[r²SCAN] Ge, substitutional Re atom (Re_Ge): Bader charge on Re for defect charge state q = -1 = -0.08 e
[r²SCAN+rVV10] 2H-MoSe2 (P63/mmc), Re on Mo's site: Bader charge on Re for defect charge state q = +1 = 0.71 e, Bader charge on Re for defect charge state q = 0 = 0.71 e, Bader charge on Re for defect charge state q = -1 = 0.66 e
[r²SCAN] AlN, substitutional Re on the Al site (Re_Al): Bader charge on Re for defect charge state q = -2 = 0.22 e